Simulation summary

cubic AlAs
functional: PBE0
calculated electronic band gap: 2.80 eV
measured: band gap = 2.17 eV (298 K)

Zr₂TaWN₂ [P4mm]
functional: r2SCAN+SOC
calculated electronic band gap: 0.00 eV